r²SCAN+rVV10 predicts that trigonal GeSiSe3 (P-31m) has a mean phonon frequency (Ge) of 119 cm-1, a mean phonon frequency (Si) of 358 cm-1 and a mean phonon frequency (Se) of 133 cm-1.